r²SCAN+rVV10 run on C₁₀H₆CuN₄NiS₄ (P4₂/mmc) finished: closest C–H contact distance = 1.07 Å, closest C–N contact distance = 1.33 Å, closest C–S contact distance = 1.71 Å, closest Cu–N contact distance = 2.01 Å, closest Ni–S contact distance = 2.15 Å
r²SCAN run on intermetallic YMg₃Ru (P2₁/m) finished: closest Mg–Ru contact distance = 2.71 Å, closest Y–Ru contact distance = 2.72 Å
r²SCAN+rVV10 run on Cs2CrPu2Se6 (C2/m) finished: closest Cr–Se contact distance = 2.61 Å, closest Pu–Se contact distance = 2.85 Å, closest Cs–Se contact distance = 3.55 Å
r²SCAN run on Tl2SeO4 (Pnma) finished: closest Se–O contact distance = 1.65 Å, closest Tl–O contact distance = 2.65 Å
r²SCAN+rVV10 run on calcium bismuth antimonide CaBi₂Sb (P4/mmm) finished: Bi–Bi nearest-neighbor distance = 3.37 Å, closest Ca–Sb contact distance = 3.37 Å
r²SCAN run on intermetallic Pd₅Pt₂ (C2/m) finished: Pd–Pd nearest-neighbor distance = 2.76 Å, closest Pd–Pt contact distance = 2.76 Å, Pt–Pt nearest-neighbor distance = 2.76 Å
r²SCAN+rVV10 run on potassium magnesium zirconium selenide K₂MgZrSe₄ (P2/m) finished: closest Zr–Se contact distance = 2.69 Å, closest Mg–Se contact distance = 2.74 Å, closest K–Se contact distance = 3.19 Å
r²SCAN+rVV10 run on lithium beryllium bromide LiBeBr₃ (P2₁/m) finished: closest Be–Br contact distance = 2.14 Å, closest Li–Br contact distance = 2.53 Å
r²SCAN+U+rVV10 run on sodium thallium manganese iodide NaTlMn₂I₈ (P3̄) finished: closest Mn–I contact distance = 2.65 Å, closest Na–I contact distance = 3.10 Å, closest Tl–I contact distance = 4.07 Å
r²SCAN run on tantalum vanadium germanide Ta₂V₃Ge (P6₃/mmc) finished: V–V nearest-neighbor distance = 2.39 Å, closest V–Ge contact distance = 2.57 Å, closest Ta–Ge contact distance = 2.91 Å
r²SCAN run on calcium palladium antimonide Ca₂Pd₃Sb (R3̄m) finished: closest Pd–Sb contact distance = 2.73 Å, closest Ca–Pd contact distance = 3.17 Å
r²SCAN run on Ag3Zn7Ga (P3m1) finished: Zn–Zn nearest-neighbor distance = 2.71 Å, closest Ag–Zn contact distance = 2.73 Å, closest Ag–Ga contact distance = 2.75 Å
r²SCAN+rVV10 run on rubidium lutetium selenide RbLuSe₄ (P4/nbm) finished: Se–Se nearest-neighbor distance = 2.40 Å, closest Lu–Se contact distance = 2.92 Å, closest Rb–Se contact distance = 3.51 Å
r²SCAN+rVV10 run on cesium gold arsenide CsAu₂As (Cmcm) finished: closest Au–As contact distance = 2.44 Å, closest Cs–Au contact distance = 3.60 Å
r²SCAN+rVV10 run on lanthanum yttrium selenide LaY₆Se₈ (Fm3̄m) finished: closest Y–Se contact distance = 2.87 Å, closest La–Se contact distance = 3.01 Å
r²SCAN run on intermetallic Sc₂PdZn₅ (Cmcm) finished: Zn–Zn nearest-neighbor distance = 2.47 Å, closest Pd–Zn contact distance = 2.55 Å, closest Sc–Pd contact distance = 2.79 Å, closest Sc–Zn contact distance = 2.79 Å
r²SCAN run on Fe₂AsTe₃ (Pm) finished: closest Fe–As contact distance = 2.39 Å, closest Fe–Te contact distance = 2.53 Å
r²SCAN+rVV10 run on C₈H₁₃CdCl₂N₅O₄ (P1̄) finished: closest O–H contact distance = 0.97 Å, closest N–H contact distance = 1.01 Å, closest C–H contact distance = 1.08 Å, closest C–O contact distance = 1.25 Å, closest C–N contact distance = 1.31 Å, closest Cd–O contact distance = 2.30 Å
r²SCAN run on K2BaCu(NO2)6 (Fmmm) finished: closest N–O contact distance = 1.24 Å, closest Cu–N contact distance = 2.02 Å, closest Ba–O contact distance = 2.84 Å, closest K–O contact distance = 3.10 Å
r²SCAN+U run on thallium plutonium chloride TlPuCl₆ (R3̄) finished: closest Pu–Cl contact distance = 2.52 Å, closest Tl–Cl contact distance = 3.20 Å
r²SCAN run on intermetallic LaPd₂Sn₃ (Pbcm) finished: closest Pd–Sn contact distance = 2.65 Å, closest La–Pd contact distance = 3.36 Å
r²SCAN+rVV10 run on rubidium lanthanum zinc selenide RbLaZnSe₃ (Cmcm) finished: closest Zn–Se contact distance = 2.43 Å, closest La–Se contact distance = 2.99 Å, closest Rb–Se contact distance = 3.46 Å
r²SCAN run on MnNiPtCu (F-43m) finished: closest Mn–Ni contact distance = 2.56 Å, closest Mn–Pt contact distance = 2.56 Å, closest Ni–Cu contact distance = 2.56 Å
r²SCAN+U run on neptunium plutonium oxide NpPuO₄ (R3̄m) finished: closest Pu–O contact distance = 2.33 Å, closest Np–O contact distance = 2.34 Å
r²SCAN run on Ni3Au2Ga2 (R-3m) finished: closest Ni–Ga contact distance = 2.37 Å, closest Ni–Au contact distance = 2.62 Å
r²SCAN run on gold indium telluride Au₂InTe (P4/mmm) finished: closest Au–In contact distance = 2.85 Å, closest Au–Te contact distance = 2.85 Å
r²SCAN+rVV10 run on cesium sodium uranium sulfide Cs₃NaU₃S₈ (R3̄m) finished: closest U–S contact distance = 2.69 Å, closest Na–S contact distance = 2.89 Å, closest Cs–S contact distance = 3.46 Å
r²SCAN run on KEr(SeO₄)₂ (P3̄) finished: closest Se–O contact distance = 1.61 Å, closest Er–O contact distance = 2.21 Å, closest K–O contact distance = 3.09 Å
r²SCAN run on niobium ruthenium germanide Nb₂Ru₃Ge₂ (R3m) finished: closest Nb–Ru contact distance = 2.56 Å, closest Ru–Ge contact distance = 2.56 Å
r²SCAN run on sodium nickel protactinium sulfide Na₂Ni₂PaS₄ (C2/m) finished: closest Ni–S contact distance = 2.28 Å, closest Pa–S contact distance = 2.66 Å, closest Na–S contact distance = 2.88 Å
r²SCAN+rVV10 run on cesium erbium yttrium sulfide Cs₃ErY₂S₆ (C2/m) finished: closest Er–S contact distance = 2.74 Å, closest Y–S contact distance = 2.76 Å, closest Cs–S contact distance = 3.45 Å
r²SCAN run on intermetallic ScHf₃Ir₁₂ (P4/mmm) finished: closest Hf–Ir contact distance = 2.78 Å, Ir–Ir nearest-neighbor distance = 2.78 Å, closest Sc–Ir contact distance = 2.78 Å